[ωB97X-D3(BJ)] gas-phase protolysis PtH(CH3)(cod) + H2 → PtH2(cod) + CH4, cod: 1,5-cyclooctadiene: TS entropy at 298 K and 1 bar relative to separated reactants (singlet pathway, step 2 of 2) = -123.4 J/(mol K), ΔE_ZPE (separated reactants → transition state of singlet step 2 of 2) = 14.4 kJ mol⁻¹